{"formula": "monoclinic zirconium(IV) oxide", "case": "N_{O}-N_{O} associate, ground-state configuration in each charge state", "xc": "r²SCAN", "remark": "the spin is unsure; the supercell may bias an open shell's anisotropy; not checked against measurements", "minimum principal component of the elastic dipole tensor, charge state +2, Fermi level at the valence band maximum (positive for expansion) [eV]": 2.1, "intermediate principal value of the elastic dipole tensor (positive = expansive) for charge state +2, Fermi level at the VBM [eV]": 5.2, "highest principal component of the elastic dipole tensor, P_max (charge state +2, Fermi level at the valence band maximum, positive for expansion of the host) [eV]": 10.8}
{"formula": "α-cristobalite SiO2(101) with a single-silanol density of 4.9 nm⁻²", "case": "reaction O-H* + GeCl4 + H2O → O-GeCl3* + HCl + H2O (first ligand exchange), calculated in a cell of 1.63 square nanometers", "xc": "transition-state theory on rev-vdW-DF2//r2SCAN+rVV10", "remark": "r2SCAN+rVV10 missed its lab check on barriers; a higher saddle may lie on the way; a lower path may exist; the products lie above the transition state", "log10(k/s⁻¹) from the adsorbed state at 100 °C": 3.7, "log10(k/s⁻¹) from the adsorbed state at 200 °C": 5.3, "log10(k/s⁻¹) from the adsorbed state at 300 °C": 6.3, "log10(k/s⁻¹) from the adsorbed state at 400 °C": 7.0}
{"formula": "the reaction Rh(MeCp)(chd)* → Rh(cyclo[CH2CHCHCHCHCH])(MeCp)* + H* on Rh(111) precovered with 10.2 H per nm²", "case": "1.57 nm² cell, chd: 1,3-cyclohexadiene", "xc": "rev-vdW-DF2", "TS C···H distance (bond cleavage) [Å]": 1.52, "absolute value of the transition-state imaginary frequency, frozen slab [cm-1]": 876, "net atomic Bader charges summed over the adsorbate in the transition state [e]": 0.21, "zero-point energy correction to the forward activation energy [eV]": -0.15}
{"formula": "bare Ti(0001)", "case": "Si atom (in C5H14NSi; bonded to N and 3 C) of reacted SiMe3(NMe2) (split into C5H14NSi (on Ti) and H (on Ti)), coverage 0.84 per nm²", "xc": "r2SCAN+rVV10", "remark": "other products may be lower", "interatomic distance between bonded Si and N atoms [Å]": 1.81, "shortest Si–C bond length [Å]": 1.86, "largest bonded Si–C distance [Å]": 1.87, "height above the topmost non-hydrogen atom of the adsorbate-free surface [Å]": 3.7}
{"formula": "interstitial Sb in amorphous TaC", "case": "optimized from starting points in the largest free-volume pockets, avg. over sites", "xc": "r²SCAN", "remark": "not checked against measurements; a learned potential made the glass; the glass settled further at some sites", "solution energy relative to bulk Sb [eV]": 1.82}
{"formula": "amorphous mixed oxide of indium, gallium and zinc in the atomic proportions 2:3:1", "case": "O atom (bonded to 1 In, 2 Ga and 1 Zn at 1.85 to 2.22 Å), no defects, quench #7", "xc": "r²SCAN", "remark": "such values missed their lab check; a learned potential made the glass", "¹⁷O quadrupole coupling constant (C_Q) [MHz]": 2.45, "η (EFG)": 0.79}
{"formula": "GeO2 on Ge(001) (model 2)", "case": "O atom (bonded to 2 Ge at 1.72 to 1.81 Å with an angle of 117°; 2.5 Å from the defect's centre; 3.2 Å into the amorphous GeO2 from the interface) at an O dangling bond (backed by one Ge) (charge -1; 4.4 Å into the amorphous GeO2 from the interface) in a stack", "xc": "PBEsol ΔSCF on HSE06 geometries", "remark": "atoms' shifts narrowly missed their lab check; one small model of the interface", "O 1s BE shift (reference: mean peak position inside the amorphous GeO2, defect absent) [eV]": -1.54, "ΔE_init(O 1s) relative to the mean binding energy inside defect-free a-GeO2 [eV]": -1.30, "core-hole relaxation contribution to the O 1s chemical shift vs. the defect-free a-GeO2 interior average [eV]": -0.24}
{"formula": "elemental ruthenium", "sg": "P6_3/mmc", "case": "kink in the close-packed ledges of alternating A and B character on the (0001) surface plane, A/B step average, obtained from the unreconstructed kinked (-1 4 -3 25) surface with 8.3 Å terraces and a kink every 9.4 Å", "xc": "GGA-PBEsol", "remark": "the same calculation in r2SCAN+rVV10 missed its lab check", "estimated mean separation of thermally excited kinks (25 °C, independent-kink approximation) [nm]": 47000}
{"formula": "gas-phase reaction of Al(CH3CH(CH3)O)(CH3)2 with CH3OH to form Al(CH3CH(CH3)O)(CH3O)(CH3) and CH4", "xc": "ωB97X-D3(BJ)", "length of the newly formed Al–O bond in the first product [Å]": 1.69, "Mayer's bond order for the new aluminum-oxygen bond in the first-listed product": 1.16, "Hirshfeld charge of Al in the first product [e]": 0.64, "H-C distance (new bond, second product) [Å]": 1.10, "Mayer bond order of the new H-C bond in the second product": 1.00}
{"formula": "α-aluminum(III) oxide", "sg": "R-3c", "case": "Ca_{Al}-Y_{Al} associate, charge 0, spin 1/2, about C1 symmetry, nucleus: O with 4 Al at 1.85 to 1.99 Å, 2.54 Å from the atom with the most spin", "xc": "r2SCAN on HSE06 geometries", "oxygen-17 quadrupole coupling constant (QCC) [MHz]": 1.56, "net spin within the atom's Voronoi cell [electrons]": 0.064}
{"formula": "outward diffusion of H at the Si-terminated hexagonal MoSi2(10-11) surface", "case": "1.4 H atoms/nm², from its most stable site up to 2.15 Å deep to that on the surface", "xc": "RPBE on rescaled rev-vdW-DF2 geometries", "remark": "not checked against measurements", "zero-point-exclusive overall barrier height [eV]": 0.00}
{"formula": "layered hexagonal (held flat) GaN with Lu on 33.3% of the cation sites", "case": "clamped to the wurtzite phase's (0001) plane at +2% biaxial strain, one quasi-random Ga32Lu16N48 cell", "xc": "r2SCAN+rVV10", "average Bader charge of Ga [e]": 1.65, "average Bader charge of Lu [e]": 1.94, "average Bader charge of N [e]": -1.75}
{"formula": "aluminium", "sg": "Fm-3m", "case": "Ca_{Al} center", "xc": "PBEsol on r2SCAN geometries", "remark": "not checked against measurements", "solution energy of Ca relative to bulk Ca [eV]": 0.31}
{"formula": "anosovite-type tritantalum pentanitride", "case": "Ag_{Ta} center, occupying 8f with 6 N neighbours at an average 2.09 Å", "xc": "r²SCAN", "d_NN(Ag–N) at q = +4 [Å]": 2.07, "displacement of Ag from the lattice site in charge state +4 [Å]": 0.10, "d_NN(Ag–N) at q = +2 [Å]": 2.23, "displacement of Ag from the lattice site in charge state +2 [Å]": 1.56, "d_NN(Ag–N) at q = -3 [Å]": 2.06, "displacement of Ag from the lattice site in charge state -3 [Å]": 0.13}
{"formula": "gas-phase dissociative electron attachment e⁻ + MoCpMe2 → MoCpMe + CH3⁻", "xc": "CCSD(T)//ωB97X-D3(BJ)", "remark": "not checked against measurements; a ground state's spin is unsure", "thermodynamic threshold (T = 0 K) [eV]": 2.24}
{"formula": "indium gallium zinc oxide", "sg": "P2/m", "case": "Re_{Ga} center, Ga and Zn ordered in rows, charge +2, spin 1, about Cs symmetry, nucleus: Re with 5 O at 1.81 to 2.10 Å, part of the defect and with the most spin", "xc": "DD-PBE0 on HSE06 geometries", "remark": "transition-metal guests' couplings missed their lab check; the orbital term is left out, and may be large", "anisotropic ¹⁸⁷Re hyperfine constant b (A∥ = a + 2b) [MHz]": 117}
{"formula": "GaN (P63mc) with Ti on 6.25% of the Ga sites (2.7×10²¹ cm⁻³)", "case": "periodic array of neutral dopants, at the undoped r2SCAN lattice, site symmetry m, no spin-orbit coupling", "xc": "r²SCAN", "remark": "not checked against measurements; another form is close in energy, and other methods may prefer it; dopant states pin the Fermi level, so the carrier count is an estimate", "total magnetic moment per dopant [Bohr magnetons]": 0.86, "local magnetic moment of Ti [Bohr magnetons]": 0.71, "magnetic moment on the atoms neighboring Ti [Bohr magnetons]": -0.04}
{"formula": "H interstitial in amorphous Al-Sn-Zn-O (Al:Sn:Zn = 1:2:4)", "case": "-1 charge, hydroxyl H on an O linked to Zn at 1.99, 2.08 Å, next O at 2.1 Å from H", "xc": "r²SCAN", "remark": "a learned potential made the glass; this method's wavenumbers just missed their lab check", "harmonic O–H stretch wavenumber [cm-1]": 3727, "d(O–H) [Å]": 0.964, "net atomic charge of H from Bader analysis [e]": 0.56}
{"formula": "hydroxylated hexagonal La2O3(0001), with 10.0 OH per nm²", "case": "surface O atom (bonded to 2 La, and to Ta of the adsorbate; 0.2 Å above the adsorbate-free surface's top heavy atom) beside the adsorbed product of the step O-H* + TaCl5 → O-TaCl4* + HCl, coverage 0.83 per nm²", "xc": "HSE06 ΔSCF on r2SCAN+rVV10 geometries", "remark": "its lab check passed, but had no case like this; one of several forms of this termination; the surface is metastable, as it has a lower form; the product may have lower forms; a little less sure, as it converged slowly", "E_B(O 1s) (adsorbate-free surface E_vac = 0, calibrated to one experimental line) [eV]": 535.73}
{"formula": "the reaction Ta(CH3O)5* → Ta(CH3O)4* + CH3O* on N-terminated ε-TaN(10-11)", "xc": "harmonic transition-state theory on rev-vdW-DF2", "remark": "this method missed its lab check on barriers", "decadic logarithm of the forward rate coefficient in s⁻¹ at 200 °C": 8.1, "decadic logarithm of the forward rate coefficient in s⁻¹ at 300 °C": 8.9, "decadic logarithm of the forward rate coefficient in s⁻¹ at 400 °C": 9.5, "log10 of the reverse rate constant in s⁻¹ at 300 °C, per site at unit coverages": -2.7, "log10 of the probability of reaction per surface impingement from the gas at 300 °C": 0.0}
{"formula": "amorphous indium gallium oxide with an atomic In:Ga ratio of 1:1", "case": "Ga atom (bonded to 4 O; to 5 O without the defect; 2.95 Å from the defect) at an O vacancy holding one H (charge -1; as H on metal; the missing O was bonded to 1 In and 2 Ga; nearest metals Ga at 1.7 Å, In at 2.0 Å, Ga at 3.0 Å, Ga at 3.5 Å and Ga at 3.5 Å)", "xc": "r²SCAN", "remark": "not checked against measurements; a learned potential made the glass; it may ionize in a larger cell; metals trap two of the electrons, and in HSE06 such forms are almost never as stable as charge +1; includes a lasting rearrangement of the glass; without the cell's charged background, about 0.2 eV higher per unit of positive charge; with the core hole its sign may differ", "ΔE_B(Ga 1s, initial state) with respect to the pristine-film Ga average [eV]": -0.11, "initial-state ΔBE(Ga 1s) vs. the same atom without the defect [eV]": -0.10}
{"formula": "bilayer of BiTeCl (Te-Bi-Cl from the bottom) sliding from AbC AbC to AbC BcA stacking", "case": "site order: bottom to top, uppercase = anion", "xc": "HSE06-D3(BJ) on r2SCAN+rVV10 geometries", "remark": "not checked against measurements", "electrostatic potential step change (top − bottom, in vacuum) [mV]": 63.3, "2D ferroelectric polarization (half the magnitude of the out-of-plane dipole change per area on switching) [pC/m]": 0.280}
{"formula": "borophosphosilicate glass with a 3:2:14 molar ratio of boron to phosphorus to silicon (model composition Si28B6P4O75)", "case": "one Cl2 molecule, at one cell's bottleneck, in a ring of 8 Si, 1 B, 2 P and 11 O atoms, centred 1.82 Å from the nearest atom of the undisturbed glass, closest contact Cl to O 2.68 Å", "xc": "transition-state theory on r2SCAN+rVV10", "remark": "not checked against measurements; the glass is a bond-switching model; uncertain by an order of magnitude or more; a real film may be far more permeable", "common logarithm of that cell's permeation coefficient in mol/(m s Pa) for a dilute gas at 200 °C": -27.2, "common logarithm of that cell's permeation coefficient in mol/(m s Pa) for a dilute gas at 400 °C": -23.7, "common logarithm of that cell's permeation coefficient in mol/(m s Pa) for a dilute gas at 900 °C": -20.1}
{"formula": "Ga vacancy near the SiO2/GaN(1-100) interface", "case": "1.5 Å inside the GaN layer from interface no. 2, 4-fold N coordination", "xc": "HSE", "remark": "one site in one model; not converged with the cell's size; this method missed its lab check", "E_T,vert(-2→-3) − E_V(GaN) [eV]": 3.49, "reorganization energy in the final charge state, q = -2 → -3 [eV]": 0.82, "E_T,vert(-3→-2) − E_V(GaN) [eV]": 1.94, "reorganization energy in the final charge state, q = -3 → -2 [eV]": 0.73, "mass-weighted structural difference between the equilibrium geometries in charge states -2 and -3 [amu^½ Å]": 1.9}
{"formula": "amorphous In-Ga-Zn oxide (In:Ga:Zn = 3:1:2)", "case": "O atom (bonded to 4 In; 3.25 Å from the defect) at interstitial H (charge -1; as H on metal; nearest metals Zn at 1.7 Å, In at 1.8 Å, In at 2.8 Å, In at 2.8 Å and Ga at 3.4 Å)", "xc": "HSE06 on r2SCAN geometries", "remark": "such values missed their lab check; a learned potential made the glass; usually not the lowest form at this charge", "¹⁷O quadrupole coupling constant (C_Q) [MHz]": 1.52}
{"formula": "cubic scandium sesquioxide", "sg": "Ia-3", "case": "F_{O}-V_{O} associate, charge state -3", "xc": "r²SCAN", "remark": "leaves out electrons in basins with no nucleus", "Bader effective charge of an individual Sc atom at a distance of 1.4 Å from the defect center [e]": 1.36, "Bader effective charge of an individual O atom at a distance of 2.0 Å from the defect center [e]": -1.42, "Bader effective charge of an individual Sc atom at a distance of 2.8 Å from the defect center [e]": 2.06, "Sc Bader charge Q_B (single atom, 2.9 Å from defect centre, 3rd highest value among 3 types there) [e]": 1.72, "net Bader charge on a single Sc atom 2.9 Å from the defect centre, 2nd highest in value among 3 inequivalent sites there [e]": 1.85, "q_Bader(Sc) for one atom at 2.9 Å from the defect center (maximum over the 3 site types there) [e]": 2.06}
{"formula": "monoclinic hafnium(IV) oxide", "case": "Sr_{Hf}-W_{Hf} associate, charge -1, spin 1/2, about C1 symmetry, nucleus: Hf with 7 O at 2.04 to 2.22 Å, 3.39 Å from the atom with the most spin", "xc": "r2SCAN on HSE06 geometries", "net spin within the atom's Voronoi cell [electrons]": 0.007}
{"formula": "Re(0001) (clean surface)", "case": "ordered monolayer of the phosphonic acid C6H7O3P (R-PO(OH)2 → RPO3H* + ½ H2, R = phenyl)", "xc": "BEEF-vdW on rev-vdW-DF2 geometries", "remark": "not checked against measurements; a small difference, which magnifies errors", "ΔE per added molecule (3.81 → 4.36 molecules/nm², ΔE < 0 favorable) [eV]": -1.6, "ΔE per added molecule (4.36 → 5.08 molecules/nm², ΔE < 0 favorable) [eV]": -1.5}
{"formula": "a-Hf2Si2O5N2", "case": "one triplet O2 molecule, at rest in the lowest-energy site of one cell, centered 2.35 Å from the nearest atom of the pristine glass, shortest contact O–Hf 2.07 Å", "xc": "r2SCAN+rVV10", "remark": "a learned potential made the glass; the search can miss sites where the gas takes an electron or reacts; the gas is partly an ion, which semilocal DFT favours; some of the gas's spin passes to the glass", "guest harm. vib. freq. (highest, glass fixed) [cm-1]": 1050, "harmonic vibrational frequency of the guest's 2nd highest mode with the glass atoms frozen [cm-1]": 480, "3rd highest harmonic vibrational wavenumber of the guest in the rigid glass [cm-1]": 430, "4th largest harmonic wavenumber of the guest species with the host immobilized [cm-1]": 250, "5th largest harmonic wavenumber of the guest species with the host immobilized [cm-1]": 210, "6th largest harmonic wavenumber of the guest species with the host immobilized [cm-1]": 200}
{"formula": "CuAu-I ordered GaInAs2", "sg": "P-4m2", "case": "C_{As}-Sn_{In} associate, In/Ga ordered on alternating (001) planes (real alloy mostly random), charge state 0, Cs symmetry", "xc": "r²SCAN", "mean bond length d_C–Ga from the defect C to its 2 nearest Ga atoms (64-atom host supercell, 1×1×1 k-mesh) [Å]": 2.086, "net spin magnetic moment [Bohr magnetons]": 0}
{"formula": "a shorted capacitor of wurtzite Al0.67Sc0.33N (0001) between Ti-ended TiN(111) electrodes", "case": "8 cation planes thick, ordered alloy with zigzag chains of the rarer cation, rock-salt TiN strained to fit the film, abrupt single-domain model, polarized from bottom to top, with one added N atom in the layer of cation plane 5 from the bottom, one per 55 Å², neutral cell, planes counted from the interface that the polarization points away from", "xc": "r2SCAN+rVV10", "remark": "not checked against measurements; the electrode is strained by up to 5.6%", "Fermi-level density of states of cation layer 1 [per eV per cation]": 0.076, "Fermi-level density of states of cation layer 2 [per eV per cation]": 0.0064, "Fermi-level density of states of cation layer 3 [per eV per cation]": 0.00079, "Fermi-level density of states of cation layer 4 [per eV per cation]": 0.00017, "Fermi-level density of states of cation layer 5 [per eV per cation]": 0.00044, "Fermi-level density of states of cation layer 6 [per eV per cation]": 0.0013}
{"formula": "clean GaAs(001)(2×4)-β2", "case": "neutral S atom on As's site, cell cross-section 2.55 nm² parallel to the surface", "xc": "rev-vdW-DF2//r2SCAN+rVV10", "remark": "r2SCAN+rVV10 missed its lab check; includes a rearrangement of the surface; the reference has a trapped carrier, so it depends on that one's depth", "segregation energy from the seventh atomic layer to the third atomic layer (a threefold site next to one anion) (negative if favourable) [eV]": -0.59}